DFT results

Crystal	Space group	System	Theory	Remark	Surface energy [J/m²]
BiAs3Se6(010) slab	P2_1/m	d_slab = 5.7 Å	HSE06	doubtful: it includes the strain energy of another functional's geometry	0.27
Co3Si(001) slab	Cmcm	d_slab = 5.5 Å	PBEsol	-	2.86
FeB	Cmcm	(100) surface, 4.2 Å film	HSE06	doubtful: it includes the strain energy of another functional's geometry	2.89
Ba3Pd2Ga2(100) slab	Immm	d_slab = 8.7 Å	PBEsol	-	0.67
Sc5ZrRh6(010) slab	Cmmm	d_slab = 20.2 Å	PET-OMAD-S (machine-learned potential)	-	1.55
ScAu5(010) slab	C2/m	d_slab = 8.1 Å	BLYP	doubtful: it includes the strain energy of another functional's geometry	0.50
Nb4B2SnGe(11-20) slab	P-6m2	d_slab = 6.5 Å	PET-OMat-S (machine-learned potential)	-	2.28
Ba3Si2As4(001) slab	C2/c	d_slab = 6.5 Å	r²SCAN	-	0.38
NbW4Mo(100) slab	C2/m	d_slab = 15.5 Å	HSE06	doubtful: it includes the strain energy of another functional's geometry	3.85
Ti6CN2	P42/mnm	(001) surface, 18.2 Å film	r²SCAN	-	2.88
In5P4As(100) slab	I-4	d_slab = 18.7 Å	AM05	doubtful: it includes the strain energy of another functional's geometry	0.82
Ba2MgAu(110) slab	P4/mmm	d_slab = 11.4 Å	PBEsol	-	0.44
AuGa2	Fm-3m	(111) surface, 3.5 Å film	LDA	doubtful: it includes the strain energy of another functional's geometry	0.73
VCu2	P6/mmm	(10-10) surface, 10.7 Å film	HSE06	doubtful: it includes the strain energy of another functional's geometry	2.40
Nb2CuAl3(10-10) slab	P6_3/mmc	d_slab = 8.8 Å	HSE06	doubtful: it includes the strain energy of another functional's geometry	2.31
Ca4Pd2N(100) slab	I4/mmm	d_slab = 7.0 Å	PET-OMat-S (machine-learned potential)	-	0.55
SrCaAg2(110) slab	P4/mmm	d_slab = 10.6 Å	PET-MAD-S 1.6 (machine-learned potential)	-	0.58
CaRuGa2(100) slab	Pnma	d_slab = 7.3 Å	r²SCAN	-	1.32
Ti2CoNiSi2	Pmc21	(010) surface, 13.8 Å film	PBEsol	-	2.86
Sr2PdNiAs4(010) slab	Amm2	d_slab = 11.1 Å	PBEsol	-	0.93
Sc5SbSe5	C2/m	(100) surface, 17.3 Å film	MACE-MPA-0 (machine-learned potential)	-	1.05
K5AuCl4(010) slab	C2/m	d_slab = 8.9 Å	HSE06	-	0.23
MgAu4CuAl2(10-10) slab	R-3m	d_slab = 5.1 Å	HSE06	doubtful: it includes the strain energy of another functional's geometry	0.82
SrPdTe	I41md	(110) surface, 4.7 Å film	PET-OMAD-S (machine-learned potential)	-	0.58